Simulation summary

Q: What does r2SCAN+D4 give for BiPSe2S2 (space group P-1)?
A: The V/N is 26 Å3/atom.

Q: What does r2SCAN+rVV10 give for hexagonal ScZn3 (space group P6_3/mmc)?
A: The V/N is 16 Å3/atom.